First-principles data

compound & symmetry & case & functional & remark & formation energy E$_{f}$ [eV] \\
\hline
lanthanum platinum aluminum silicide (La$_{2}$Pt$_{4}$AlSi$_{3}$) & C222, #21 & point defect Al$_\text{i}$[0], 30-atom cell, from the pure elements & HSE06 hybrid DFT & doubtful: it includes the strain energy of another functional's geometry & 1.4 \\
NbWCN & Cm, #8 & point defect O$_\text{i}$[0], 24-atom cell, from the pure elements & r2SCAN meta-GGA & - & 3.4 \\
scandium zinc aluminum germanide (Sc$_{3}$ZnAl$_{3}$Ge$_{2}$) & P31m, #157 & point defect Al$_\text{i}$[0], 27-atom cell, from the pure elements & HSE06 hybrid DFT & doubtful: it includes the strain energy of another functional's geometry & 4.0 \\
Ag3Al5 & P4mm & neutral Al-on-Ag antisite (site 2 of 3), 32-atom cell, Al-rich & r2SCAN meta-GGA & - & 0.2 \\
Y$_{3}$PBi$_{2}$ & P$\bar{3}$m1, #164 & point defect P$_\text{Bi}$[0], 24-atom cell, from the pure elements & PET-MAD-S 1.6 (machine-learned potential) & - & -1.1 \\
Hf$_{3}$RhCo$_{2}$Al$_{3}$ intermetallic & P31m, #157 & point defect V$_\text{Al}$[0], 27-atom cell, from the pure elements & PET-OMat-S (machine-learned potential) & - & 2.4 \\
Sr$_{2}$Au$_{3}$Bi intermetallic & Fmmm, #69 & point defect V$_\text{Bi}$[0], 36-atom cell, from the pure elements & r2SCAN meta-GGA & - & 1.9 \\
platinum silver telluride (Pt$_{2}$AgTe$_{3}$) & P$\bar{3}$m1, #164 & point defect Pt$_\text{i}$[0], 36-atom cell, from the pure elements & r2SCAN meta-GGA & - & 0.8 \\
BaAuZnIn intermetallic & R3m, #160 & point defect V$_\text{In}$[0], 32-atom cell, from the pure elements & HSE06 hybrid DFT & doubtful: it includes the strain energy of another functional's geometry & 0.9 \\
palladium nickel germanide (PdNi$_{2}$Ge$_{4}$) & R$\bar{3}$m, #166 & point defect V$_\text{Ge}$[0] (10-fold site), 28-atom cell, from the pure elements & MACE-MPA-0 (machine-learned potential) & - & 1.0 \\
KCr3S5 & C2/m & neutral S vacancy (site 4 of 5), 36-atom cell, from the pure elements & r2SCAN+rVV10 & not the ground state & 3.3 \\
dilithium peroxide & P4$_{2}$/mnm, #136 & point defect H$_\text{i}$[0], 32-atom cell, Li-rich & PET-OMat-S (machine-learned potential) & - & -0.8 \\
ordered Zr$_{0.75}$Ti$_{0.25}$As & P3m1, #156 & point defect V$_\text{As}$[0] (site 1 of 4), 32-atom cell, from the pure elements & DFT (PBEsol) & - & 3.7 \\
Ga$_{2}$SSe$_{2}$ & Cm, #8 & point defect V$_\text{Se}$[0] (3-fold site), 30-atom cell, from the pure elements & DFT (PBEsol) & - & 2.6 \\
PtPdIn intermetallic & C2/m, #12 & point defect Pt$_\text{Pd}$[0], 36-atom cell, from the pure elements & vdW-DF & doubtful: it includes the strain energy of another functional's geometry & 0.2 \\
gallium aluminum arsenide (GaAl$_{5}$As$_{6}$) & Pmm2, #25 & point defect V$_\text{Al}$[0] (site 3 of 3), 24-atom cell, from the pure elements & DFT-LDA & doubtful: it includes the strain energy of another functional's geometry & 4.1 \\
Nb4ZnAlC2 & P-6m2 & neutral Zn-on-C antisite, 32-atom cell, from the pure elements & r2SCAN+SOC & - & 5.5 \\
Y$_{4}$AsP$_{2}$ & P2$_{1}$/m, #11 & point defect V$_\text{P}$[0], 28-atom cell, from the pure elements & r2SCAN-L & doubtful: it includes the strain energy of another functional's geometry & 4.1 \\
Ca$_{6}$ZnAl intermetallic & C2/m, #12 & point defect Ca$_\text{Zn}$[0], 32-atom cell, from the pure elements & r2SCAN meta-GGA & - & 0.7 \\
yttrium scandium aluminum nitride (YSc$_{4}$AlN$_{6}$) & Pm, #6 & point defect V$_\text{N}$[0] (next to 6 Sc), 24-atom cell, from the pure elements & MACE-MPA-0+D3(BJ) (machine-learned potential) & - & 3.8 \\
ordered In$_{0.4}$Ga$_{0.6}$P$_{0.8}$Sb$_{0.2}$ & P1, #1 & point defect V$_\text{In}$[0] (site 1 of 2), 30-atom cell, from the pure elements & AM05 & doubtful: it includes the strain energy of another functional's geometry & 3.5 \\
Sr$_{2}$PtPd$_{3}$ intermetallic & R$\bar{3}$m, #166 & point defect H$_\text{i}$[0], 24-atom cell, from the pure elements & PET-OMAD-S (machine-learned potential) & - & -0.2 \\
LiRh4GaO8 & F-43m & neutral Ga-on-Rh antisite, 56-atom cell, from the pure elements & DFT (PBEsol) & - & -3.2 \\
TaNbC2 & P-1 & neutral Ta vacancy (site 2 of 2), 32-atom cell, from the pure elements & DFT (PBEsol) & - & 5.1 \\
Zr$_{2}$Sn$_{3}$S$_{3}$Se$_{7}$ & Cm, #8 & point defect V$_\text{S}$[0] (next to 1 Sn and 2 Zr), 30-atom cell, from the pure elements & DFT-LDA & doubtful: it includes the strain energy of another functional's geometry & 1.8 \\
Mg$_{3}$NbCo$_{8}$ intermetallic & P3m1, #156 & point defect Co$_\text{Mg}$[0] (next to 12 Co, 3 Mg and 1 Nb), 36-atom cell, from the pure elements & r2SCAN+rVV10 & doubtful: it includes the strain energy of another functional's geometry & 0.5 \\
Pb$_{4}$SnS$_{4}$Se & Cm, #8 & point defect S$_\text{i}$[0], 30-atom cell, from the pure elements & r2SCAN meta-GGA & - & 1.3 \\
Zn$_{6}$S$_{5}$Se & P31m, #157 & point defect Se$_\text{S}$[0] (site 1 of 2), 36-atom cell, from the pure elements & MACE-MPA-0 (machine-learned potential) & - & 0.3 \\
Pt$_{4}$PdCu$_{4}$ intermetallic & I4/mmm, #139 & point defect H$_\text{i}$[0], 27-atom cell, from the pure elements & MACE-MPA-0 (machine-learned potential) & - & 0.3 \\
Ge$_{2}$Si & C2, #5 & point defect V$_\text{Ge}$[0] (site 2 of 4), 24-atom cell, Si-rich & N12 & doubtful: it includes the strain energy of another functional's geometry & 2.3 \\
Ti$_{3}$GeO$_{8}$ & P2, #3 & point defect Ge$_\text{Ti}$[0] (site 3 of 3), 24-atom cell, from the pure elements & DFT (PBEsol) & - & 4.4 \\
Sn3Ge9Si2 & P1 & neutral Si-on-Sn antisite (site 1 of 3), 28-atom cell, from the pure elements & DFT (PBEsol) & - & 0.0 \\